First-principles data

formula; symmetry; theory; hole conductivity effective mass (directional harmonic mean) [m0]
Mg2CdZnSe4; Amm2, no. 38; LDA; 0.364
Au3VSSe3; R3m, no. 160; PBEsol+U; 0.456